DFT results

crystal	case	theory	remark	classical (Franck-Condon) emission energy for radiative electron capture at charge +2 [eV]	vertical photoionization energy for electron emission from charge state +1 [eV]	vertical luminescence energy for valence-band hole capture, initial defect charge +1 [eV]	vertical excitation energy from the VBM to the defect level, initial charge state +2 [eV]
corundum (Al<sub>2</sub>O<sub>3</sub>)	interstitial iron, net spin 2 μB at charge +2 and 3 μB at charge +1, in a metastable form at charge +2	DD-r2SCAN	a lower electronic state was found; such values missed their lab check	3.50	6.49	3.66	6.65